Simulation summary

Formula	Symmetry	Method	Hole eff. mass (directional harmonic avg.) [mₑ]
monoclinic ZrHfTiGeO8	Pm	revPBE	3.049